Computed values

Pb2P2O7 in P-1
functional: r²SCAN shifted to the HSE06 gap
RI (long-wavelength limit): 1.88
high-frequency dielectric constant ε∞: 3.55
refractive index n (λ = 589 nm): 1.92
static electronic birefringence: 0.022
birefringence at a wavelength of 589 nm: 0.024
Abbe number Vd: 38

Ba6RhTe2I3 in C2/m
functional: HSE06
calculated band-gap energy: 0.00 eV

Sc3TiC2S2 in P3m1
functional: r²SCAN
average Bader volume of Sc: 9.7 Å3
average Bader volume of Ti: 9.1 Å3
average Bader volume of C: 16.8 Å3
average Bader volume of S: 22.2 Å3

Ir4ZnAl3 in R-3m
functional: r²SCAN
mean interband ε″ (800–2500 nm): 15